{"compound": "surface reaction Ru(CH2CHCH2)* + O* ⟶ Ru(CH2CHCH)* + OH* on the Ru(0001) slab", "method": "harmonic transition-state theory on RPBE//rev-vdW-DF2", "log10 of the forward rate constant in s⁻¹ (200 °C, per site at unit coverages)": -5.3, "log10 of the forward rate constant in s⁻¹ (300 °C, per site at unit coverages)": -2.2, "log10 of the forward rate constant in s⁻¹ (400 °C, per site at unit coverages)": 0.0, "log10 of the backward rate constant in s⁻¹ (300 °C, per site at unit coverages)": 5.8}
{"compound": "the reaction IrF6* → IrF5* + F* on Ir(111) precovered with 5.8 F per nm²", "system": "1.03 nm² cell", "method": "harmonic transition-state theory on RPBE//rev-vdW-DF2", "remark": "may be too fast, as any rise to the separated fragments isn't counted", "log10 of the forward rate constant in s⁻¹ (200 °C)": 8.0, "log10 of the forward rate constant in s⁻¹ (300 °C)": 8.8, "log10 of the forward rate constant in s⁻¹ (400 °C)": 9.4, "log10 of the reaction probability per collision from the gas (300 °C, if the layer doesn't block it)": -1.5}
{"compound": "the reaction CH3C(O)2CHC(CH3)O* + O* → CH3C(O)2CHC(CH2)O* + OH* on Mo(110)", "method": "harmonic transition-state theory on r2SCAN+rVV10//rev-vdW-DF2", "remark": "the same calculation in rev-vdW-DF2 missed its lab check on barriers; the barrier may be too low, as DFT didn't follow the whole path", "log10 of the forward rate constant in s⁻¹ (200 °C, per site at unit coverages)": -0.3, "log10 of the forward rate constant in s⁻¹ (300 °C, per site at unit coverages)": 2.0, "log10 of the forward rate constant in s⁻¹ (400 °C, per site at unit coverages)": 3.6, "log10 of the backward rate constant in s⁻¹ (300 °C, per site at unit coverages)": 7.3}
{"compound": "elementary step Rh(CH2CHCH2)3* → Rh(CH2CHCH2)2(CH2CHCH)* + H* on CH2CHCH2-covered Rh(111) with 3.2 preadsorbed CH2CHCH2 per nm²", "system": "1.57 nm² cell", "method": "harmonic transition-state theory on rev-vdW-DF2", "remark": "this method missed its lab check on clean surfaces' barriers; may be too fast, as any rise to the separated fragments isn't counted", "log10 of the forward rate constant in s⁻¹ (200 °C)": 4.6, "log10 of the forward rate constant in s⁻¹ (300 °C)": 6.0, "log10 of the forward rate constant in s⁻¹ (400 °C)": 7.1, "log10 of the reaction probability per collision from the gas (300 °C, if the layer doesn't block it)": -7.9}